Computed values

## the reaction Si3H8* → SiH3SiH2* + SiH3* on Ru/Si-terminated CsCl-type RuSi(110) precovered with 2.1 tmm per nm², 0.97 nm² cell, tmm: trimethylenemethane
rev-vdW-DF2 results
remark: this method missed its lab check on clean surfaces' barriers; a bond is so stretched that an adsorbate may be little more than its pieces; the barrier may be far too high, as the path may not begin at the reactant's lowest pose; the layer rearranges into a higher form than its reference, and a lower one may exist
reverse activation barrier from the separately adsorbed products: 2.49 eV

## gaseous Ga(SH)3, name: tris(sulfanyl)gallium
G0W0@ωB97X-D3(BJ)//ωB97X-D3(BJ) results
remark: not checked against measurements
binding energy of occupied level 8 (counted from the highest, with levels of like energy grouped): 23.0 eV
binding energy of occupied level 9 (counted from the highest, with levels of like energy grouped): 27.1 eV

## polar orthorhombic (Pca21) ZrO2 with Nd on 6.25% of the cation sites and compensating vacancies on 1.56% of the O sites, (001) film at 0% biaxial strain, one quasi-random Zr30Nd2O63 cell, uniform polarization reversal through the tetragonal structure
r2SCAN+rVV10 results
remark: this method missed its lab check; real films switch at far lower fields
intrinsic coercive field from the path's steepest slope (forward): 6.9 MV/cm
intrinsic coercive field from the path's steepest slope (backward): 3.4 MV/cm

## baddeleyite-type HfO2, Lu–C complex (LuHf–CO), most stable geometry for each charge state
r2SCAN meta-GGA results
remark: not checked against measurements
relaxation volume (charge 0): 7.7 Å³

## an extra Ti atom in hydrogenated amorphous silicon nitride (SiN:H) with 20% H, Fermi level at mid-gap
r2SCAN+rVV10 on r2SCAN geometries results
remark: not checked against measurements; the glass is a bond-switching model; no lower charge was tried
most stable charge state: 1 e

## hexagonal VN in P-6m2, Nb-on-vanadium substitution (Nb_V)
PBEsol on r2SCAN geometries results
remark: not checked against measurements
solution energy (against bulk Nb and bulk V): 0.72 eV

## SiH3SiH2 adsorbed on Si-terminated NbSi2(10-12) precovered with 7.8 CH3O per nm², 1.53 nm² cell
r2SCAN+rVV10//rev-vdW-DF2 results
remark: the same calculation in rev-vdW-DF2 missed its lab check on clean surfaces; the surface itself rearranges; an adsorbed state may be short-lived; the clean surface was searched harder than the layer
change in adsorption energy from the clean surface (positive if weaker): 2.24 eV

## gas-phase protolysis Ti(N(CH3)2)3Cp + N2H4 → Ti(N(CH3)2)3(NH2NH) + CpH
ωB97M-V//ωB97X-D3(BJ) results
remark: this method missed its lab check on transition metals' reaction enthalpies
reaction enthalpy at 298 K: 42.9 kJ/mol
Gibbs energy of reaction at 100 °C and 1 bar: 31.2 kJ/mol
Gibbs energy of reaction at 200 °C and 1 bar: 28.4 kJ/mol
Gibbs energy of reaction at 300 °C and 1 bar: 25.6 kJ/mol
Gibbs energy of reaction at 400 °C and 1 bar: 22.9 kJ/mol

## hexagonal GaN in P63mc, substitutional Li on the Ga site at a mixed-type threading dislocation with b = a + c, b = 1/3⟨11-23⟩, line direction [0001], slip plane (1-100), lowest-energy core found, one defect every 10.4 Å along the line
r2SCAN meta-GGA results
remark: this method missed its lab check in Si; may not be converged with the cell's size; the clean core glided as it trapped holes
binding energy to the dislocation (positive if they attract, Fermi level 0.5 eV above the valence band): 3.63 eV
binding energy to the dislocation (positive if they attract, Fermi level 1.99 eV above the valence band): 1.85 eV

## the gas-phase reaction HfI(OMe)3 → Hf(OMe)3 + I
a collision-limit estimate on ωB97M-V//PBE0-D3(BJ) results
remark: not checked against measurements
log10 of an upper bound on the high-pressure rate constant in s⁻¹ (200 °C): -22.8
log10 of an upper bound on the high-pressure rate constant in s⁻¹ (300 °C): -15.7
log10 of an upper bound on the high-pressure rate constant in s⁻¹ (400 °C): -10.7

## MoSi2 in I4/mmm, V on Si's site
PBEsol on r2SCAN geometries results
remark: not checked against measurements; may not be converged with the cell's size
solution energy (against bulk V and bulk Si): 2.11 eV

## amorphous gallium-zinc oxide (5:1 Ga:Zn), O atom (neighbours Ga at 1.84 Å (which has 4 O), Ga at 1.87 Å (4 O), Ga at 1.97 Å (5 O); 3.14 Å from the defect) at an O vacancy (charge +2; the missing O was bonded to 3 Ga; nearest metals Ga at 1.5 Å, Ga at 2.0 Å, Ga at 2.8 Å, Ga at 3.0 Å and Ga at 3.4 Å), 1 eV broadening applied, energy calibrant: measured ZnO peak
r2SCAN with half a core hole results
remark: such values missed their lab check; a learned potential made the glass
onset of the O K-edge absorption (where the cross-section reaches 0.25 Mb): 533.06 eV
centroid of the O K-edge absorption (over 528 to 548 eV): 539.34 eV
peak energy of the O K-edge absorption (1st of 2 peaks): 538.0 eV
peak energy of the O K-edge absorption (2nd of 2 peaks): 540.5 eV

## amorphous indium-gallium oxide (1:1 In:Ga), O atom (bonded to 2 In and 1 Ga; 3.64 Å from the defect) at interstitial H (charge +1; as a hydroxyl; nearest metals Ga at 2.5 Å, In at 2.6 Å, In at 2.9 Å, Ga at 3.1 Å and Ga at 3.2 Å)
r2SCAN meta-GGA results
remark: not checked against measurements; a learned potential made the glass; without the cell's charged background, about 0.2 eV higher per unit of positive charge; with the core hole its sign may differ
initial-state O 1s binding-energy shift (relative to its element's mean in the defect-free film): 0.22 eV
initial-state O 1s binding-energy shift (relative to the same atom without the defect): 0.01 eV

## hydroxylated α-Al2O3(0001) slab carrying 15.3 bridging OH groups per square nanometre, reaction O-H* + O-Sn(OH)3* → (O)2Sn(OH)2* + H2O (condensation; following O-H* + SnCl4 → O-SnCl3* + HCl and then O-SnCl3* + H2O → O-SnCl2(OH)* + HCl and then O-SnCl2(OH)* + H2O → O-SnCl(OH)2* + HCl and then O-SnCl(OH)2* + H2O → O-Sn(OH)3* + HCl; the grafted Sn is bonded to one O and two OH of the surface), simulation box cross-sectional area: 1.37 nm2
transition-state theory on r2SCAN+rVV10 results
remark: not checked against measurements; a higher saddle may lie on the way; the products lie above the transition state
log10 of the rate constant of crossing the barrier in s⁻¹ (100 °C): 5.2
log10 of the rate constant of crossing the barrier in s⁻¹ (200 °C): 6.7
log10 of the rate constant of crossing the barrier in s⁻¹ (300 °C): 7.7
log10 of the rate constant of crossing the barrier in s⁻¹ (400 °C): 8.3

## the reaction cyclo[C(CHCH)CHCHCHCH]* → CHCHCHCHCCHCH* on Ni/Si-terminated NiSi(010) (axes b < a < c)
harmonic transition-state theory on r2SCAN+rVV10//rev-vdW-DF2 results
remark: the same calculation in rev-vdW-DF2 missed its lab check on barriers
log10 of the forward rate constant in s⁻¹ (200 °C): 1.0
log10 of the forward rate constant in s⁻¹ (300 °C): 3.2
log10 of the forward rate constant in s⁻¹ (400 °C): 4.7
log10 of the backward rate constant in s⁻¹ (300 °C): 3.1

## cubic Y2O3 in Ia-3, Zr–Ge complex (ZrY–GeY), charge -2, on the Y site with 6 O at 2.25 to 2.33 Å and the Y site with 6 O at 2.28 Å, atom: Ge with 2 O at 1.99 to 2.04 Å, part of the defect
r2SCAN meta-GGA results
Bader charge of Ge (ground state): 0.18 e